When AlSiCN (P3m1) is calculated with r2SCAN meta-GGA, the electronic dielectric permittivity εel (r2SCAN meta-GGA) is 5.36.
When triclinic CaGe2O5 is calculated with HSE06 hybrid DFT, the computed direct band gap is 4.74 eV and the computed SOC-corrected band gap is 4.71 eV.
We ran r2SCAN meta-GGA on ReLa2O5 (I4/m) and found that its lattice thermal conductivity κa at 300 K from r2SCAN BTE calculations is 6.05 W/(m·K), its b-axis κl at T = 300 K obtained by solving the BTE with the r²SCAN functional is 6.05 W/(m·K), its κph ∥ c (300 K, BTE, r2SCAN) is 6.25 W/(m·K), its phonon mean free path at 50% cumulative lattice thermal conductivity at 300 K (BTE, r2SCAN) is 75.6 nm, its κL (avg., isotopically pure, 300 K, r2SCAN-BTE) is 6.12 W/(m·K) and its fractional four-phonon contribution to the inverse lifetime of heat-carrying phonons at 300 K from Boltzmann transport theory at the r2SCAN level is 4.1 %.
When orthorhombic La2CoO4 (Cmce) is calculated with r2SCAN meta-GGA, the shear modulus is 61 GPa and the E is 160 GPa.
When AlMnSm3S7 (P63) is calculated with r2SCAN meta-GGA, the bulk modulus is 64 GPa.
We ran the Boltzmann equation for a metal (r2SCAN, scaled by Ziman's formula, with PBEsol's spin-orbit correction) on Zr2CSb (P63/mmc) and found that its phonon-limited resistivity at 77 K from the Ziman formula (r2SCAN, including any spin-orbit correction) is 4.21 micro-ohm cm.
We ran HSE06 hybrid DFT on Pb2CaO3 (Pnma) and found that its computed direct band gap is 2.94 eV.
When Sr4Nb2O9 (P-3c1) is calculated with G0W0@r2SCAN (with r2SCAN's spin-orbit coupling added), the computed Eg^dir (G0W0+SOC) is 6.08 eV and the computed G₀W₀+SOC gap difference Eg(direct) − Eg(fundamental) is 0.00 eV.